DFT results

formula  space group  method  mean atomic volume [Å³/atom]
TaFeBi  F-43m  MACE-MPA-0 (machine-learned potential)  17.9
In2Al5PAs6  Cm  PBE  24.7
In2GaAlP4  Cm  MACE-MPA-0 (machine-learned potential)  23.7
ordered Cd0.5Zn0.5S  P3m1  PBEsol  21.9
zinc-blende Si0.5Ge0.5  F-43m  rSCAN  21.4
BiSbTe3  R3m  SevenNet-0+D3(BJ) (machine-learned potential)  32.4
ordered Sn0.1Si0.4Ge0.5  Imm2  GFN1-xTB (tight binding)  23.9
CoPd  C2/m  PET-OMat-S (machine-learned potential)  13.3